First-principles data

| crystal | space group | method | remark | calculated energy gap [eV] |
|---|---|---|---|---|
| Pr3OsO7 | Cmcm | HSE06 hybrid DFT | 4f levels left out | 2.45 |
| BaAlH5 | Pna21 | GW (G₀W₀@r2SCAN) | - | 4.72 |
| Au3F8 | P21/c | HSE06 hybrid DFT | - | 2.70 |
| Y2MnIr3P4 | P-4m2 | r2SCAN meta-GGA | - | 0.00 |
| NiPt(CN)6 | Fm-3m | HSE06 hybrid DFT | - | 6.11 |
| Sr2RhPt3Ge4 | P-4m2 | r2SCAN meta-GGA | - | 0.00 |
| As2S3O12 | P21/c | HSE06 hybrid DFT | - | 6.49 |
| PaCmO4 | R-3m | HSE06 hybrid DFT | - | 3.96 |